DFT results

Calculations on a Ni_Mg center in cubic MgO (Fm-3m) (charge -1, spin 1/2, about D2h symmetry, nucleus: Ni with 6 O at 2.15 to 2.26 Å, part of the defect and with the most spin) with PBEsol on HSE06 geometries (remark: transition-metal guests' couplings missed their lab check; not a gapped ground state in this method; much of the isotropic part may be the PAW potential's error; the orbital term is left out, and may be large) yield an isotropic component of the nickel-61 hyperfine tensor of 64.4 MHz.

With DD-PBE0 on HSE06 geometries, we obtain for a Ni_La center in hexagonal La2O3 (P-3m1) (charge -2, spin 1/2, about C1 symmetry, nucleus: Ni with 3 O at 1.94 to 2.10 Å and 2 La at 3.00 to 3.02 Å, part of the defect and with the most spin) (remark: transition-metal guests' couplings missed their lab check; much of the isotropic part may be the PAW potential's error; the orbital term is left out, and may be large) an isotropic component of the nickel-61 hyperfine tensor of 51.2 MHz.